Computed values

| Compound | Symmetry | System | Method | Remark | Result |
|---|---|---|---|---|---|
| ZrO2 | Pca21 | Al on Zr's site | HSE | - | transition level above valence band (+1/-1) 1.37 eV; transition level below conduction band (+1/-1) 4.14 eV |
| CuAu-I ordered InGaAs2 | P-4m2 | Sn on In's site next to a vacancy of As, an ordered alloy | HSE | - | transition level above valence band (+2/0) 0.55 eV; transition level below conduction band (+2/0) 0.08 eV |
| O9 P2 Te2 | Cc, monoclinic | Sn_Te, Wyckoff site 4a, x = 0.03, y = 0.47, z = 0.06 | DD-RSH-CAM | further charges may be stable | transition level above valence band (0/-1) 4.33 eV; transition level below conduction band (0/-1) 2.18 eV; transition level above valence band (-1/-2) 4.33 eV; transition level below conduction band (-1/-2) 2.18 eV |
| Ba1 P3 Pt2 | P21/c, monoclinic | H_i | HSE | - | transition level above valence band (+1/0) 0.46 eV; transition level below conduction band (+1/0) 0.01 eV |